Computed values

Formula & Symmetry & System & Functional & Result \\
\hline
WC & P-6m2 & Sc on W's site & r²SCAN & partial charge on scandium from Bader analysis 1.60 e; local magnetic moment on Sc 0 μB; relaxation volume ΔV$_{rel}$ 3.2 Å³; d$_{min}$(Sc-C) 2.28 angstrom; d$_{min}$(Sc-W) 2.83 angstrom \\
bixbyite scandia & - & (F$_\text{O}$–F$_\text{O}$) defect complex, charge state 0 & r²SCAN & atoms-in-molecules (AIM) charge of one scandium atom 1.5 Å from the defect's center 1.83 e; atoms-in-molecules (AIM) charge of one oxygen atom 2.3 Å from the defect's center -1.40 e; atoms-in-molecules (AIM) charge of one scandium atom 2.5 Å from the defect's center 2.10 e; atoms-in-molecules (AIM) charge of one oxygen atom 2.6 Å from the defect's center -1.38 e; atoms-in-molecules (AIM) charge of one scandium atom 2.6 Å from the defect's center 1.96 e; atoms-in-molecules (AIM) charge of one oxygen atom 2.9 Å from the defect's center -1.34 e \\
monoclinic HfO2 & P21/c & Sc on Hf's site next to Ta on Hf's site, charge 0, atom: Sc with 7 O at 2.05 to 2.30 Å, part of the defect & r²SCAN & ground-state partial charge on scandium from Bader analysis 2.12 e \\
rock-salt magnesium oxide & - & (Li$_\text{Mg}$–Sc$_\text{Mg}$) defect complex, charge 0, atom: Sc with 6 O at 2.06 to 2.15 Å, part of the defect & r²SCAN & ground-state partial charge on scandium from Bader analysis 2.01 e \\